[r2SCAN+rVV10] ZnTe (zinc telluride), substitutional Ga on the Zn site (GaZn) (remark: this charge state isn't settled): minimum Ga–Te interatomic distance in charge state +1 = 2.63 Å, Ga displacement from the ideal lattice site, charge state +1 = 0.02 Å, minimum Ga–Te interatomic distance in charge state 0 = 2.74 Å, Ga displacement from the ideal lattice site, charge state 0 = 0.12 Å